formula  space group  functional  remark  longitudinal speed of sound in a polycrystal [km/s]  transverse speed of sound in a polycrystal [km/s]  elastic Debye temperature [K]
Nb4Ir4Ga2BiSb  I-4  DFT (PBEsol)  -  4.876  2.443  306.0
Ge2 N8 Si1 Sn3  Cm  SevenNet-l3i5+D3(BJ) (machine-learned potential)  -  7.160  3.938  579.5
Au3 Pd1 Sr4 Zn4  Pm  DFT (PBEsol)  -  3.277  1.626  192.4
Co3 Ge1 Ni1 Si1  Pmn21  DFT (PBEsol)  -  6.385  3.324  501.1
Hf1 O1 Zn1 Zr2  Cmc21  DFT (PBEsol)  -  5.324  2.976  389.2
Ge1 Mn3  Pm-3n  HSE06 hybrid DFT  doubtful  4.745  2.888  373.5
Al1 Cu1 Fe1 Ti1  F-43m  EAM (force field)  -  4.769  2.219  307.8
Ag3 Li1 Se4 Zr1  P-43m  SevenNet-0 (machine-learned potential)  -  2.986  1.450  161.2
half-Heusler TiIrAs  F-43m  MACE-MPA-0 (machine-learned potential)  -  5.059  2.081  269.2
Ni4 Ru8 Ti3 V1  I4/mmm  DFT (PBEsol)  -  6.503  3.487  495.6
Ni1 Ru1 Sc2  Fm-3m  PET-OMat-S (machine-learned potential)  -  5.473  2.836  373.4
Al1 As1 In3 P1 Sb2  Amm2  DFT (PBEsol)  -  4.108  2.218  239.6
As2 S3 Sc6 Se1  C2  DFT (PBEsol)  -  6.304  3.633  454.8
PdInPb  Ima2  HSE06 hybrid DFT  -  3.312  1.687  201.5
Bi1 Mn1 S2  C2/m  DFT (PBEsol)  -  3.965  1.654  206.1
Al3 As1 B1 P3  Cm  DFT (PBEsol)  -  7.586  4.332  540.3